{"compound": "fcc Cu Σ3(111)[1-10] symmetric tilt GB (coherent twin) with N solute", "system": "solute in interstitial positions, 6.02 per nm² of boundary area", "method": "LAK + Landauer transport", "remark": "the same calculation in r2SCAN missed its lab check on pure metals' clean boundaries; may not be converged", "specific resistance added to the clean boundary's [fΩ m²]": 0.987, "specific resistance [fΩ m²]": 1.01, "mean electron reflection probability [%]": 53.1, "Landauer conductance per area [×10¹⁵ S/m²]": 0.5239}
{"compound": "MnP-type NiSi (011) twin boundary with Cl in place of Ni", "system": "solute concentration per unit boundary area: 1.51 nm⁻²", "method": "LAK + Landauer transport", "remark": "the same calculation in r2SCAN missed its lab check on pure metals' clean boundaries; may not be converged", "specific resistance added to the clean boundary's [fΩ m²]": 0.36, "specific resistance [fΩ m²]": 2.25, "mean electron reflection probability [%]": 55.7, "Landauer conductance per area [×10¹⁵ S/m²]": 0.2478}
{"compound": "W at the Σ9 (114)[1-10] symmetric tilt grain boundary in bcc Mo", "system": "dopant on Mo site, 2.37 dopant atoms/nm²", "method": "LAK + Landauer transport", "remark": "the same calculation in r2SCAN missed its lab check on pure metals' clean boundaries; the solute hardly binds there; the solute's site lies off the boundary plane; may not be converged", "specific resistance added to the clean boundary's [fΩ m²]": 0.017, "specific resistance [fΩ m²]": 0.976, "mean electron reflection probability [%]": 53.6, "Landauer conductance per area [×10¹⁵ S/m²]": 0.5493}
{"compound": "Co substituting for Al at the Σ3 (111)[1-10] symmetric tilt grain boundary in CsCl-type NiAl", "system": "3.52 solute atoms per nm²", "method": "PBEsol + Landauer transport", "remark": "the same calculation in r2SCAN missed its lab check on pure metals' clean boundaries; what a magnetic solute adds depends strongly on the functional; may not be converged", "specific resistance added to the clean boundary's [fΩ m²]": 0.534, "specific resistance [fΩ m²]": 1.21, "mean electron reflection probability [%]": 56.8, "Landauer conductance per area [×10¹⁵ S/m²]": 0.4682}
{"compound": "Mo at the (10-12)[1-210] symmetric tilt grain boundary in hcp Ru", "system": "substituting for Ru, 5.84 solute atoms per nm²", "method": "r²SCAN + Landauer transport", "remark": "this method missed its lab check on pure metals' clean boundaries; may not be converged", "specific resistance added to the clean boundary's [fΩ m²]": -0.008, "specific resistance [fΩ m²]": 0.536, "mean electron reflection probability [%]": 48.2, "Landauer conductance per area [×10¹⁵ S/m²]": 0.9006}
{"compound": "Mn solute at the Ir Σ5(210)[001] STGB (fcc)", "system": "dopant on Ir site, 6.05 dopant atoms/nm²", "method": "PBEsol + Landauer transport", "remark": "the same calculation in r2SCAN missed its lab check on pure metals' clean boundaries; what a magnetic solute adds depends strongly on the functional; may not be converged", "specific resistance added to the clean boundary's [fΩ m²]": 0.285, "specific resistance [fΩ m²]": 0.733, "mean electron reflection probability [%]": 60.2, "Landauer conductance per area [×10¹⁵ S/m²]": 0.8215}
{"compound": "Σ5 (310)[001] symmetric tilt GB in CsCl-type RuAl with P on Ru sites", "system": "solute concentration per unit boundary area: 3.55 nm⁻²", "method": "PBEsol + Landauer transport", "remark": "the same calculation in r2SCAN missed its lab check on pure metals' clean boundaries; the solute changed the boundary's structure; may not be converged", "specific resistance added to the clean boundary's [fΩ m²]": -0.080, "specific resistance [fΩ m²]": 2.16, "mean electron reflection probability [%]": 74.0, "Landauer conductance per area [×10¹⁵ S/m²]": 0.3419}
{"compound": "L12 Al3Sc Σ5 (310)[001] STGB containing Cu substituted for Sc", "system": "solute concentration per unit boundary area: 1.89 nm⁻²", "method": "PBEsol + Landauer transport", "remark": "the same calculation in r2SCAN missed its lab check on pure metals' clean boundaries; may not be converged", "specific resistance added to the clean boundary's [fΩ m²]": 0.68, "specific resistance [fΩ m²]": 2.44, "mean electron reflection probability [%]": 58.7, "Landauer conductance per area [×10¹⁵ S/m²]": 0.2401}
{"compound": "S at the Σ9 (221)[1-10] symmetric tilt grain boundary in fcc Rh", "system": "interstitial, 1.15 solute atoms per nm²", "method": "PBEsol + Landauer transport", "remark": "the same calculation in r2SCAN missed its lab check on pure metals' clean boundaries; may not be converged", "specific resistance added to the clean boundary's [fΩ m²]": 0.034, "specific resistance [fΩ m²]": 0.442, "mean electron reflection probability [%]": 49.8, "Landauer conductance per area [×10¹⁵ S/m²]": 1.128}
{"compound": "P replacing Si at the (011) twin boundary of C54-type TiSi2", "system": "0.88 nm⁻² solute, setting a < b < c", "method": "PBEsol + Landauer transport", "remark": "the same calculation in r2SCAN missed its lab check on pure metals' clean boundaries; the solute hardly binds there; the solute's site lies off the boundary plane; may not be converged", "specific resistance added to the clean boundary's [fΩ m²]": 0.024, "specific resistance [fΩ m²]": 0.808, "mean electron reflection probability [%]": 33.1, "Landauer conductance per area [×10¹⁵ S/m²]": 0.4092}
{"compound": "Co at the Σ3 STGB (boundary plane (111), tilt axis [1-10]) in bcc W", "system": "solute in interstitial positions, 2.87 per nm² of boundary area", "method": "PBEsol + spin-orbit coupling + Landauer transport", "remark": "the same calculation in r2SCAN missed its lab check on pure metals' clean boundaries; may not be converged", "specific resistance added to the clean boundary's [fΩ m²]": -0.27, "specific resistance [fΩ m²]": 1.17, "mean electron reflection probability [%]": 48.2, "Landauer conductance per area [×10¹⁵ S/m²]": 0.4107}